DFT results

LiAuAl2Se4 (No. 121)
functional: DFT (LDA)
conduction-band effective mass: 0.17 m_e

MgLa2ZrO6 (R-3), +0.5% biaxial strain in the (0001) plane
functional: DFT (r2SCAN)
volume: 13.2 Å³ per atom

C3H5AuClN (No. 11)
functional: GW (G0W0 from HSE06)
calculated band gap E_g: 6.00 eV

Pb5Se4Te (No. 160)
functional: hybrid DFT (HSE06)
calculated E_g (direct): 2.080 eV